First-principles data

optB88-vdW predicts that WMoSe2Te2 [P3m1] (+2.25% shear strain between [11-20] and [0001]) has a calculated electronic band gap of 0.73 eV.
HSE06@PBE predicts that InGaAl4N6 [P3m1] (+1.6% biaxial strain in the (11-20) plane) has a calculated electronic band gap of 2.38 eV.
GLLB-SC predicts that Cd2Zn2S3Se [P3m1] (-3% biaxial strain in the (0001) plane) has a calculated electronic band gap of 1.57 eV.
HSE06@PBE gives RbAlO2 [Fd-3m] (on the lattice of KAlO2) a calculated electronic band gap of 5.18 eV.